Compound	Symmetry	Case	Theory	Density of states within about 0.2 eV of the Fermi level [states/eV per atom]	Mean Fermi velocity [10⁵ m/s]
diplatinum silicide	I4/mmm, tetragonal	biaxially strained by +2.4% in the (110) plane	LDA+SOC	0.261	9.676